Calculated properties

[r2SCAN meta-GGA] Ge-I, S–P defect pair (S_Ge–P_Ge), most favourable atomic arrangement for each defect charge: lowest principal value of the elastic dipole (positive if it expands the crystal) (charge +1, Fermi level at the valence band top) = -5.2 eV, middle principal value of the elastic dipole (positive if it expands the crystal) (charge +1, Fermi level at the valence band top) = -5.2 eV, highest principal value of the elastic dipole (positive if it expands the crystal) (charge +1, Fermi level at the valence band top) = 12.5 eV
[DD-r²SCAN] 4H-CSi, Si–Sc defect pair (Si_C–Sc_Si), most favourable atomic arrangement for each defect charge (remark: not checked against measurements): lowest principal value of the elastic dipole (positive if it expands the crystal) (charge +1, Fermi level at the valence band top) = 12.0 eV, middle principal value of the elastic dipole (positive if it expands the crystal) (charge +1, Fermi level at the valence band top) = 29.2 eV, highest principal value of the elastic dipole (positive if it expands the crystal) (charge +1, Fermi level at the valence band top) = 37.0 eV
[DD-r²SCAN] baddeleyite-type HfO2, Ti–Ca defect pair (Ti_Hf–Ca_Hf), most favourable atomic arrangement for each defect charge (remark: not checked against measurements): lowest principal value of the elastic dipole (positive if it expands the crystal) (charge -2, Fermi level at the valence band top) = -0.5 eV, middle principal value of the elastic dipole (positive if it expands the crystal) (charge -2, Fermi level at the valence band top) = 6.2 eV, highest principal value of the elastic dipole (positive if it expands the crystal) (charge -2, Fermi level at the valence band top) = 14.7 eV
[DD-r²SCAN] alpha-quartz O2Si (P3221), F–Mg defect pair (F_i–Mg_Si), most favourable atomic arrangement for each defect charge (remark: the supercell may bias an open shell's anisotropy; not checked against measurements): lowest principal value of the elastic dipole (positive if it expands the crystal) (charge -2, Fermi level at the valence band top) = 1.2 eV, middle principal value of the elastic dipole (positive if it expands the crystal) (charge -2, Fermi level at the valence band top) = 5.5 eV, highest principal value of the elastic dipole (positive if it expands the crystal) (charge -2, Fermi level at the valence band top) = 8.7 eV
[r2SCAN meta-GGA] N2OSi2 (Cmc21), Si-site Sc (Sc_Si), most favourable atomic arrangement for each defect charge (remark: the supercell may bias an open shell's anisotropy; not checked against measurements): lowest principal value of the elastic dipole (positive if it expands the crystal) (charge +1, Fermi level at the valence band top) = 3.0 eV, middle principal value of the elastic dipole (positive if it expands the crystal) (charge +1, Fermi level at the valence band top) = 13.0 eV, highest principal value of the elastic dipole (positive if it expands the crystal) (charge +1, Fermi level at the valence band top) = 15.1 eV
[DD-r²SCAN] wurtzite AlN (P63mc), Sc on Al's site next to Si on Al's site, in its lowest form at each charge (remark: not checked against measurements): lowest principal value of the elastic dipole (positive if it expands the crystal) (charge 0) = 6.3 eV, middle principal value of the elastic dipole (positive if it expands the crystal) (charge 0) = 7.6 eV, highest principal value of the elastic dipole (positive if it expands the crystal) (charge 0) = 9.9 eV
[r2SCAN meta-GGA] rock-salt MgO, Li–Li defect pair (Li_Mg–Li_Mg), most favourable atomic arrangement for each defect charge (remark: the pair may not be bound; not checked against measurements): lowest principal value of the elastic dipole (positive if it expands the crystal) (charge -2, Fermi level at the valence band top) = 1.9 eV, middle principal value of the elastic dipole (positive if it expands the crystal) (charge -2, Fermi level at the valence band top) = 2.2 eV, highest principal value of the elastic dipole (positive if it expands the crystal) (charge -2, Fermi level at the valence band top) = 2.2 eV
[DD-r²SCAN] beta-N4Si3, P–Ge defect pair (P_Si–Ge_Si), most favourable atomic arrangement for each defect charge (remark: not checked against measurements): lowest principal value of the elastic dipole (positive if it expands the crystal) (charge +1, Fermi level at the valence band top) = 0.0 eV, middle principal value of the elastic dipole (positive if it expands the crystal) (charge +1, Fermi level at the valence band top) = 1.2 eV, highest principal value of the elastic dipole (positive if it expands the crystal) (charge +1, Fermi level at the valence band top) = 2.9 eV
[r2SCAN meta-GGA] theta-Al2O3 (C2/m), Hf on Al's site next to a vacancy of Al, in the lowest form on its migration path (remark: a rival form or path lies close; not checked against measurements): lowest principal value of the elastic dipole (positive if it expands the crystal) (charge -2, Fermi level at the valence band top) = 4.8 eV, middle principal value of the elastic dipole (positive if it expands the crystal) (charge -2, Fermi level at the valence band top) = 12.1 eV, highest principal value of the elastic dipole (positive if it expands the crystal) (charge -2, Fermi level at the valence band top) = 23.2 eV
[HSE06 hybrid DFT] diamond cubic Si (Fd-3m), Al on Si's site next to Pt on Si's site, in its lowest form at each charge: lowest principal value of the elastic dipole (positive if it expands the crystal) (charge 0) = -2.1 eV, middle principal value of the elastic dipole (positive if it expands the crystal) (charge 0) = -0.1 eV, highest principal value of the elastic dipole (positive if it expands the crystal) (charge 0) = 8.3 eV
[DD-r²SCAN] cubic AsGa, Zn–Si defect pair (Zn_Ga–Si_Ga), most favourable atomic arrangement for each defect charge: lowest principal value of the elastic dipole (positive if it expands the crystal) (charge 0) = -2.1 eV, middle principal value of the elastic dipole (positive if it expands the crystal) (charge 0) = -1.9 eV, highest principal value of the elastic dipole (positive if it expands the crystal) (charge 0) = -1.9 eV
[HSE06 hybrid DFT] rhombohedral AlLaO3, Si–N defect pair (Si_Al–N_O), most favourable atomic arrangement for each defect charge (remark: rough, as the host's stress is far from linear; the supercell may bias an open shell's anisotropy; not checked against measurements): lowest principal value of the elastic dipole (positive if it expands the crystal) (charge +1, Fermi level at the valence band top) = -6.3 eV, middle principal value of the elastic dipole (positive if it expands the crystal) (charge +1, Fermi level at the valence band top) = -2.2 eV, highest principal value of the elastic dipole (positive if it expands the crystal) (charge +1, Fermi level at the valence band top) = -0.4 eV
[HSE06 hybrid DFT] BN (F-43m), Mg on B's site next to Mg on B's site, in its lowest form at each charge (remark: the pair may not be bound; not checked against measurements): lowest principal value of the elastic dipole (positive if it expands the crystal) (charge -2, Fermi level at the valence band top) = 44.9 eV, middle principal value of the elastic dipole (positive if it expands the crystal) (charge -2, Fermi level at the valence band top) = 55.5 eV, highest principal value of the elastic dipole (positive if it expands the crystal) (charge -2, Fermi level at the valence band top) = 57.1 eV
[DD-r²SCAN] wurtzite GaN (P63mc), S–Mn defect pair (S_N–Mn_Ga), most favourable atomic arrangement for each defect charge (remark: not checked against measurements): lowest principal value of the elastic dipole (positive if it expands the crystal) (charge +1, Fermi level at the valence band top) = 14.4 eV, middle principal value of the elastic dipole (positive if it expands the crystal) (charge +1, Fermi level at the valence band top) = 15.8 eV, highest principal value of the elastic dipole (positive if it expands the crystal) (charge +1, Fermi level at the valence band top) = 22.7 eV
[DFT (PBEsol)] anatase (O2Ti), Ar in an interstitial position (Ar_i), minimum-energy geometry along the jump path (remark: a rival form or path lies close; not checked against measurements): lowest principal value of the elastic dipole (positive if it expands the crystal) (charge 0) = 10.3 eV, middle principal value of the elastic dipole (positive if it expands the crystal) (charge 0) = 10.7 eV, highest principal value of the elastic dipole (positive if it expands the crystal) (charge 0) = 13.5 eV
[r2SCAN meta-GGA] β-Ga2O3 (C2/m), Ca on Ga's site next to N on O's site, in its lowest form at each charge (remark: the supercell may bias an open shell's anisotropy; not checked against measurements): lowest principal value of the elastic dipole (positive if it expands the crystal) (charge +3, Fermi level at the valence band top) = 15.4 eV, middle principal value of the elastic dipole (positive if it expands the crystal) (charge +3, Fermi level at the valence band top) = 21.6 eV, highest principal value of the elastic dipole (positive if it expands the crystal) (charge +3, Fermi level at the valence band top) = 30.2 eV
[r2SCAN meta-GGA] CuAu-I ordered As2GaIn, Sn–C defect pair (Sn_In–C_As), ordered alloy, ground-state structure in each charge state (remark: not checked against measurements): lowest principal value of the elastic dipole (positive if it expands the crystal) (charge 0) = -12.3 eV, middle principal value of the elastic dipole (positive if it expands the crystal) (charge 0) = -12.2 eV, highest principal value of the elastic dipole (positive if it expands the crystal) (charge 0) = -10.3 eV